Task: estimate the rev-vdW-DF2 result for H* + TaF5* → HF* + TaF4* on Si-terminated TaSi2(10-12) (remark: the barrier may be too low, as DFT didn't follow the whole path).
Answer: Ta-F distance in the transition state (breaking bond) 3.08 Å, F-H distance in the transition state (forming bond) 0.96 Å, magnitude of the transition state's imaginary frequency (rigid slab) 46 cm-1, net Bader charge on the adsorbate in the transition state -0.23 e and zero-point correction to the forward barrier 0.05 eV

Q: What does rev-vdW-DF2 give for the reaction Ta(HF)N* → TaN* + HF* on N-terminated ε-TaN(10-11) (remark: a reactant or product has no intact minimum)?
A: The Ta-F distance in the transition state (breaking bond) is 3.22 Å, the magnitude of the transition state's imaginary frequency (rigid slab) is 98 cm-1, the net Bader charge on the adsorbate in the transition state is -0.17 e and the zero-point correction to the forward barrier is 0.01 eV.

Q: What does rev-vdW-DF2 give for the reaction TaF2* → TaF* + F* on Al-terminated Al3Ta(110) (remark: DFT didn't follow the whole path)?
A: The Ta-F distance in the transition state (breaking bond) is 2.77 Å, the magnitude of the transition state's imaginary frequency (rigid slab) is 61 cm-1, the net Bader charge on the adsorbate in the transition state is -1.31 e and the zero-point correction to the forward barrier is -0.02 eV.